monoclinic ZrO₂ (P2₁/c), lanthanum-silicon pair (La_Zr–Si_Zr), charge 0, spin 1/2, about C1 symmetry, nucleus: Zr with 7 O at 2.08 to 2.27 Å, 2.27 Å from the atom with the most spin by DFT-HSE06 (remark: a lower, rearranged state exists) → ⁹¹Zr quadrupole coupling constant CQ -34.9 MHz, ηQ 0.26, atomic spin population (Voronoi partitioning) -0.014 electrons, Ns↑ − Ns↓ in the atom's PAW sphere -0.002 electrons, atomic p spin population ρp (PAW sphere) -0.001 electrons, atomic d spin population ρd (PAW sphere) -0.010 electrons